| formula | space group | case | method | remark | result |
|---|---|---|---|---|---|
| TiC | Fm-3m | dissolved Ag, rich limits set by the pure elements or spontaneous vacancies, ignoring other compounds | optB86b-vdW on r²SCAN geometries | the same calculation in r2SCAN missed its lab check | equilibrium Ea for C-vacancy-assisted diffusion from the ground-state site, Ti-rich 2.93 eV; equilibrium activation energy Q for diffusion via C vacancies in the C-rich limit, measured from its lowest-energy site 3.79 eV |
| TaC | #225 | Ni solute, element-rich limits at μi = μi(pure element) or where a vacancy formation energy reaches zero, other compounds neglected | optB86b-vdW on r²SCAN geometries | the same calculation in r2SCAN missed its lab check | equilibrium Ea for C-vacancy-assisted diffusion from the ground-state site, Ta-rich 2.68 eV; equilibrium activation energy Q for diffusion via C vacancies in the C-rich limit, measured from its lowest-energy site 3.32 eV |